| crystal | symmetry | case | method | remark | defect formation energy at mid-gap [eV] | most stable charge state with the Fermi level at midgap [e] |
|---|---|---|---|---|---|---|
| Si2CN4 | #41 | fluorine-on-nitrogen substitution, Wyckoff position 8b, coordinated by 1 C at an average distance of 1.21 Å, chemical potentials referenced to the elemental phases (Δμ_i = 0) | r²SCAN with HSE06 band edges | not converged with the cell's size; not checked against measurements | -1.83 | 0.00 |
| α-Si3N4 | #159 | erbium-on-silicon substitution, Wyckoff position 6c, 4-fold coordinated by N, mean distance 1.74 Å, elemental reservoirs | r²SCAN with HSE06 band edges | not converged with the cell's size; the guest's 4f shell is frozen; not checked against measurements | 1.30 | -1 |